Calculated properties

When the elementary step cyclo[CH(SiI2)CHCHCHCH]* → (Cp)* + SiI2* on Ni/Si-terminated (010) NiSi in the b < a < c axis convention is calculated with rev-vdW-DF2 (remark: the barrier may be far too high, as the path may not begin at the reactant's lowest pose), the Si-C distance in the transition state (breaking bond) is 2.42 Å, the magnitude of the transition state's imaginary frequency (rigid slab) is 234 cm-1, the net Bader charge on the adsorbate in the transition state is -1.45 e and the zero-point correction to the forward barrier is -0.07 eV.